DFT results

Calculations on TmTaC₂ in R-3m with r2SCAN, from the optical spectrum yield a plasma frequency of the conduction electrons of 3.46 eV.
Calculations on YZr₄N₄ in I4/m with r2SCAN, from the optical spectrum yield a plasma frequency of the conduction electrons of 4.14 eV.
With r2SCAN+rVV10, from the optical spectrum, we obtain for Sn4Se4I in I4/m a plasma frequency of the conduction electrons of 3.03 eV.
With r2SCAN, from the optical spectrum, we obtain for MnNi₄Zn₃ in I4/mmm a plasma frequency of the conduction electrons of 4.36 eV.
Calculations on HoWC2 in Pnma with r2SCAN, from the optical spectrum yield a plasma frequency of the conduction electrons of 3.31 eV.
With r2SCAN+D4, from the optical spectrum, we obtain for Zr3Se in P42/n a plasma frequency of the conduction electrons of 1.44 eV.
Calculations on YZrN in P-6m2 with r2SCAN, from the optical spectrum yield a plasma frequency of the conduction electrons of 2.32 eV.
With PBEsol, from the optical spectrum, we obtain for Sr₄PtCu₃ in Pmm2 (wavelength: 633, thickness: 10) a plasma frequency of the conduction electrons of 3.50 eV.
With r2SCAN, from the optical spectrum, we obtain for Ta₃B₂ in P4/mbm a plasma frequency of the conduction electrons of 4.75 eV.
With r2SCAN+rVV10, from the optical spectrum, we obtain for SrZr₄Te₈ in C2/m a plasma frequency of the conduction electrons of 2.55 eV.
Calculations on Li₂Sr₃Nb₄O₁₃ in I4/mmm with r2SCAN+rVV10, from the optical spectrum yield a plasma frequency of the conduction electrons of 2.98 eV.
Calculations on Ti5Os in C2/m with r2SCAN, from the optical spectrum yield a plasma frequency of the conduction electrons of 3.00 eV.
Calculations on In₃Se₄ in P-43m with r2SCAN+rVV10, from the optical spectrum yield a plasma frequency of the conduction electrons of 3.09 eV.
Calculations on HfZnAl₂ in P4/mmm with r2SCAN+rVV10, from the optical spectrum yield a plasma frequency of the conduction electrons of 5.92 eV.
With PBEsol, from the optical spectrum, we obtain for Sc₄Zn in I4/mmm (wavelength: 633, thickness: 10) a plasma frequency of the conduction electrons of 2.77 eV.
Calculations on MgGa₅O₈ in F-43m with r2SCAN, from the optical spectrum yield a plasma frequency of the conduction electrons of 2.84 eV.
With r2SCAN, from the optical spectrum, we obtain for BaGaBi₂ in C2/c a plasma frequency of the conduction electrons of 3.18 eV.
Calculations on WMo₃ in Fm-3m with r2SCAN, from the optical spectrum yield a plasma frequency of the conduction electrons of 7.39 eV.
Calculations on RuRh₂ in I4/mmm with r2SCAN+rVV10, from the optical spectrum yield a plasma frequency of the conduction electrons of 8.53 eV.
Calculations on Bi in C2/m with r2SCAN, from the optical spectrum yield a plasma frequency of the conduction electrons of 9.02 eV.
With r2SCAN, from the optical spectrum, we obtain for TaW in Cmmm a plasma frequency of the conduction electrons of 7.77 eV.
Calculations on TiTa₃C₄ in Pm-3m (wavelength: 1240, thickness: 10) with r2SCAN, from the optical spectrum yield a plasma frequency of the conduction electrons of 7.29 eV.
Calculations on NiGeSb in P2₁/c with r2SCAN+rVV10, from the optical spectrum yield a plasma frequency of the conduction electrons of 2.45 eV.
With r2SCAN+rVV10, from the optical spectrum, we obtain for La₄SnTe₃ in I4/mmm a plasma frequency of the conduction electrons of 3.56 eV.